First-principles data

PuPdKS3 (space group Cmcm, No. 63) by r2SCAN => average Bader charge of K 0.84 e, average Bader charge of Pd 0.15 e, average Bader charge of Pu 1.86 e, average Bader charge of S -0.95 e
AuMgRbS2 (space group Cmme, No. 67) by r²SCAN+rVV10 => splitting of the top two valence bands 0.35 eV
PdFeSrAs2 (space group I-4m2, No. 119) by r2SCAN => V/N 20.3 Å³ per atom
RuCo2Mo (space group Pmm2, No. 25) by r2SCAN => average Bader charge of Mo 0.55 e, average Bader charge of Co -0.12 e, average Bader charge of Ru -0.30 e
AuSb (space group Fm-3m, No. 225) by r2SCAN => absorption cross section per particle volume (C_abs/V) for a small sphere immersed in water, 400 to 700 nm 7.8 μm²/μm³, absorption cross section per particle volume (C_abs/V) for a small sphere immersed in water, 700 to 1350 nm 1.6 μm²/μm³
InHf2 (space group P63/mmc, No. 194) by r2SCAN => imaginary dielectric function ε_2 (interband only) at 0.5 eV 24, imaginary dielectric function ε_2 (interband only) at 0.75 eV 17, imaginary dielectric function ε_2 (interband only) at 1 eV 21, imaginary dielectric function ε_2 (interband only) at 1.25 eV 27, imaginary dielectric function ε_2 (interband only) at 1.5 eV 24, imaginary dielectric function ε_2 (interband only) at 2 eV 17
BiAg2BaP (space group P4/nmm, No. 129) by r²SCAN+rVV10 => N(E_F) with SOC 0.26 per eV per atom
Lu2MgGe2 (space group P4/mbm) by r2SCAN => average Bader charge of Lu 1.44 e, average Bader charge of Mg 1.16 e, average Bader charge of Ge -2.02 e
WNbCa2O6 (space group P21/c, No. 14) by r²SCAN+U => magnitude of the Nb quadrupole coupling constant 15.3 MHz, highest Nb NQR frequency 2.47 MHz, tungsten electric field gradient (V_zz) -3.28 ×10²¹ V/m², EFG asymmetry (W) 0.78
Al5Au7Y (space group Imm2, No. 44) by r2SCAN (remark: metallic, and in good metals electrons carry most of the heat) => Pugh's ratio B/G 2.80, longitudinal wave velocity 3.75 km/s, transverse speed of sound 1.84 km/s, mean sound speed 2.07 km/s, Debye temperature T_D 237 K, lower limit of lattice thermal conductivity 0.61 W/(m K)
IrCu2Zn8 (space group Immm) by r2SCAN => nearest-neighbour bond length d(Cu–Zn) 2.50 Å, nearest-neighbour bond length d(Ir–Zn) 2.57 Å, shortest Zn–Zn distance 2.62 Å
IrMnLaGe2 (space group I-4m2, No. 119) by r2SCAN => resistivity–mean free path product along the worst axis 35.4 ×10⁻¹⁶ Ω m²
ReCaO4I (space group C2/m, No. 12) by r²SCAN+rVV10 => electron mass parallel to the b-axis 2.8 m_e, m_e* (5° from [100]) 2.8 m_e, effective electron mass at 5° to the ab-plane normal 8.8 m_e
C5H8O5Zn (space group P21/c, No. 14) by r²SCAN+rVV10 => ⟨V_Bader⟩(Zn) 9.8 Å³, ⟨V_Bader⟩(H) 5.3 Å³, ⟨V_Bader⟩(C) 7.0 Å³, ⟨V_Bader⟩(O) 15.7 Å³
Fr5CuSb2 (space group R-3m) by r²SCAN+rVV10 => calculated minimum direct energy gap 1.19 eV, calculated band gap in the presence of spin-orbit coupling 0.74 eV, calculated SOC-corrected minimum direct gap 1.08 eV
Ca2Pt4AuSi3 (space group P-4m2) by r2SCAN => resistivity–mean free path product along the worst axis 21.9 ×10⁻¹⁶ Ω m²